Simulation summary

According to BEEF-vdW, W2TiSiC4 (P3m1) (+2% biaxial strain in the (0001) plane) has an average volume per atom of 12.7 A^3/atom. At the r²SCAN level, NaSrBi (F-43m) shows a crystallographic density Dx of 4.555 g/cm^3, an average nearest-neighbour interatomic distance of 3.357 angstrom, a lattice parameter a of 7.753 angstrom and an average distance from the Bi site to its 8 nearest neighbors of 3.357 angstrom.